Computed values

We ran Meep, on r2SCAN on tetragonal V6MnGa [P4/mmm, #123] and found that its 248 nm extinction ratio as a wire-grid polarizer is 27.1 dB and its wire-grid polarizer transmittance at 248 nm is 55 %.
We ran Meep, on r2SCAN with the gap of HSE06 on cubic NdNiBi [F-43m, #216] and found that its 248 nm extinction ratio as a wire-grid polarizer is 34.3 dB and its wire-grid polarizer transmittance at 248 nm is 48 %.
We ran Meep, on PBEsol on tetragonal SrPd2As2 [I4/mmm, #139] (gap: HSE06, wavelength: 248, period: 100, width: 30, height: 150) and found that its 248 nm extinction ratio as a wire-grid polarizer is 28.0 dB and its wire-grid polarizer transmittance at 248 nm is 45 %.
When Sb3Te2 [R-3m] is calculated with Meep, on r2SCAN+rVV10, the 248 nm extinction ratio as a wire-grid polarizer is 13.2 dB and the wire-grid polarizer transmittance at 248 nm is 40 %.
When fcc Ir [Fm-3m, #225] is calculated with Meep, on r2SCAN, the 248 nm extinction ratio as a wire-grid polarizer is 26.3 dB and the wire-grid polarizer transmittance at 248 nm is 64 %.
We ran Meep, on r2SCAN on hexagonal Ti2GaN [P63/mmc, #194] and found that its 248 nm extinction ratio as a wire-grid polarizer is 37.2 dB and its wire-grid polarizer transmittance at 248 nm is 43 %.
We ran Meep, on r2SCAN with the gap of HSE06 on rhombohedral Er7FeI12 [R-3, #148] and found that its 248 nm extinction ratio as a wire-grid polarizer is 18.1 dB and its wire-grid polarizer transmittance at 248 nm is 54 %.
We ran Meep, on r2SCAN+U with the gap of HSE06 on GaCrO3 [C2/c] and found that its 248 nm extinction ratio as a wire-grid polarizer is 2.2 dB and its wire-grid polarizer transmittance at 248 nm is 92 %.
We ran Meep, on r2SCAN on MnP-type PdGe and found that its 248 nm extinction ratio as a wire-grid polarizer is 28.8 dB and its wire-grid polarizer transmittance at 248 nm is 47 %.
When TiWRe [Cmcm] is calculated with Meep, on r2SCAN, the 248 nm extinction ratio as a wire-grid polarizer is 35.7 dB and the wire-grid polarizer transmittance at 248 nm is 54 %.
We ran Meep, on r2SCAN on Zr6FeGa2 [P-62m] and found that its 248 nm extinction ratio as a wire-grid polarizer is 29.7 dB and its wire-grid polarizer transmittance at 248 nm is 48 %.
When spinel MnFe2O4 [Fd-3m] is calculated with Meep, on r2SCAN+U with the gap of HSE06, the 248 nm extinction ratio as a wire-grid polarizer is 10.7 dB and the wire-grid polarizer transmittance at 248 nm is 52 %.